Computed values

crystal, case, theory, remark, NQCC C_Q for ¹⁷O [MHz]
amorphous InGaZnO4 cooled from the melt at 270 K/ps, "O atom (bonded to 1 Ga and 2 Zn at 1.85 to 1.97 Å), defect-free, quenched sample 1", r²SCAN with semicore states, "such values missed their lab check; a learned potential made the glass; the sign means little, as η is near 1", 5.31